[HSE06//r²SCAN+rVV10] diamond(111), with one H on each top C atom, after replacing 13.7 H per nm² by Cl, removal of one surface atom as CCl4(g), 0.88 nm² supercell (remark: not checked against measurements; an upper bound; this coverage is unstable against its neighbours, or a lower structure was missed): E_removal (easiest site found, any ligands from the surface) = 0.49 eV
[B3LYP-D4/C-PCM] the intermediate in the aqueous cleavage of the Al-As bond of AlCl2(H2O)-AsH2 (a cluster model of AlAs) by water, 3 further explicit waters, in pure water, hydrolysis; at this point: with the bond whole and no new group other than water on the metal: Al–As distance to the leaving group = 2.943 Å
[PBEsol at r²SCAN's lattice] 4H-carborundum [P63mc], defect pair of a C interstitial and the O interstitial, 4H polytype, -2 charge state, C1 symmetry: d(C–O) at the defect = 1.416 Å
[rev-vdW-DF2] a 4-atom Fe cluster on bare wurtzite ZnO(10-10), lowest form found, unreacted with the surface (remark: the same calculation in r2SCAN+rVV10 missed its lab check; rests on an intact structure that is metastable against reacting with the surface; the flat form isn't level): reaction energy for cluster(N) → cluster(N−1) + isolated adatom, all adsorbed = 1.23 eV, ΔE of fission into supported clusters of size 2 and 2 = 1.97 eV
[PBEsol] CoSi2 [Fm-3m], randomly placed Si vacancies, 12.1 per 100 lattice sites, or 18% of the Si sites, begun with parallel moments (remark: the lattice partly rebuilt itself on relaxing; a cell changed shape, which a film might not allow; not fully relaxed): mean absolute value of the on-site magnetic moments mi = 0.00 Bohr magnetons, max. abs. site magnetic moment = 0.01 Bohr magnetons
[PBEsol] polar orthorhombic (Pca21) HfO2 with La on 6.25% of the cation sites and Nb on 6.25% of the cation sites, clamped to the polar phase's (001) plane at 0% biaxial strain, in its own lowest orientation, one quasi-random Hf28La2Nb2O64 cell (remark: not checked against measurements): minimum pseudocubic lattice parameter = 5.056 Å, intermediate axis length of the pseudocubic unit cell = 5.078 Å, longest edge of the pseudocubic cell = 5.252 Å
[transition-state theory with Eckart tunneling on PW6B95-D3(BJ)//ωB97X-D3(BJ)] the gas-phase ligand exchange Al(CH3)2Cl + BCl3 → Al(CH3)Cl2 + BCl2CH3 (remark: not checked against measurements): log₁₀[k∞(100 °C)/(cm³ molec⁻¹ s⁻¹)] = -16.8, log₁₀[k∞(200 °C)/(cm³ molec⁻¹ s⁻¹)] = -16.4, log₁₀[k∞(300 °C)/(cm³ molec⁻¹ s⁻¹)] = -16.1, log₁₀[k∞(400 °C)/(cm³ molec⁻¹ s⁻¹)] = -15.9
[r²SCAN+rVV10] α-cristobalite SiO2(101) surface with 4.9 single silanol groups per nm², O atom (in CHMnO2; bonded to C and Mn) of the adsorbed product of the step O-Mn(EtCp)* + HCOOH → O-Mn(O2CH)* + EtCpH (earlier: Mn(EtCp)2 binds at O-H and loses EtCp as EtCpH), surface coverage 0.61 nm⁻² (remark: the product may have lower forms): O-C bond distance = 1.28 Å, O-Mn bond distance = 2.00 Å, height relative to the topmost heavy atom of the surface before adsorption = 1.9 Å
[HISS] Ga vacancy near the HfO2/GaN(0001) interface, 6.1 Å inside GaN from its Ga-polar (0001) interface with HfO2 (interface 1), bonded to 4 N (remark: one site in one model; the same calculation in HSE06 missed its lab check): energy of the 0/-1 transition level relative to the valence-band edge of GaN = 1.81 eV
[r2SCAN] wolfram [Im-3m], periodically ordered alloy containing 1 Pt_W per 16 W lattice sites, neutral W15Pt supercell, space group Pm-3m, uniaxial tension along [100], transverse stresses relaxed: true tensile stress at 15% strain = 23.3 GPa, true tensile stress at 16.2% strain = 23.2 GPa, true tensile stress at 17.5% strain = 21.9 GPa
[LAK ΔSCF on r²SCAN geometries] amorphous InGaZnO_x (In/Ga/Zn molar ratio 2/1/3), O atom (neighbours Zn at 1.98 Å (which has 4 O), Zn at 1.98 Å (4 O), Zn at 2.09 Å (4 O), In at 2.10 Å (5 O); 2.54 Å from the defect) at an O vacancy (charge +2; the missing O was bonded to 1 In, 1 Ga and 2 Zn; nearest metals Zn at 2.1 Å, Zn at 2.3 Å, In at 2.4 Å, Ga at 2.4 Å and Zn at 3.3 Å) (remark: not checked against measurements; a learned potential made the glass; without the cell's charged background, about 0.2 eV higher per unit of positive charge): O 1s BE shift vs. mean O BE of the defect-free film = 0.34 eV
[PBEsol ΔSCF on r²SCAN+rVV10 geometries] bare α-Al2O3 (0001) substrate, C atom (bonded to 2 H, N and C) of intact adsorbed HNEtMe, surface coverage 0.73 nm⁻²: C 1s core-level binding energy (CLBE, from the surface's pre-adsorption vacuum level, aligned to one measured peak) = 291.64 eV
[rev-vdW-DF2] cyclic CH2CH2CH2CHCHCH adsorbed on the Si-terminated (10-11) surface of hexagonal MoSi2: q_Bader(ads) = -0.53 e, adsorbate-induced work function change, one adsorbate per 1.07 nm² = -0.64 eV, highest harmonic vibrational frequency of the adsorbate = 3057 cm⁻¹
[PBEsol on HSE06 geometries] aluminium nitride, defect pair of substitutional Mg on the Al site and substitutional Mg on the Al site, charge 0, spin 1, about Cs symmetry, nucleus: N with 3 Al at 1.91 Å and 1 Mg at 2.29 Å, 3.2 Å from the atom with the most spin: ¹⁴N isotropic hyperfine coupling constant = 4.35 MHz, dipolar hyperfine coupling T of ¹⁴N (A∥ = A_iso + 2T) = 8.95 MHz, e²Qq/h (¹⁴N) = 2.77 MHz, N↑ − N↓ in the atom's Voronoi cell = 0.413 electrons
[HSE06] m-hafnium(IV) oxide, defect pair of substitutional C on the O site and substitutional La on the Hf site, charge -2, spin 1/2, on the O site with 4 Hf at a mean 2.20 Å, about C1 symmetry, nucleus: O with 4 Hf at 2.09 to 2.34 Å, 2.65 Å from the atom with the most spin: principal component of A(¹⁷O) with the smallest absolute value = -14.4 MHz, ¹⁷O principal hyperfine coupling constant (middle by magnitude) = -14.6 MHz, largest-magnitude principal value of the ¹⁷O hyperfine tensor = -28.3 MHz, core contribution to the ¹⁷O Fermi contact term = 3.38 MHz
[PBEsol on r²SCAN geometries] dipalladium silicide [P-62m], Au impurity, chemical potentials bounded by the elemental phases or spontaneous vacancy formation, competing compounds not considered (remark: not checked against measurements; this route is in doubt): Q_int (equilibrium, Pd-rich, from the most stable site) = 4.51 eV, Q_int (equilibrium, Si-rich, from the most stable site) = 4.75 eV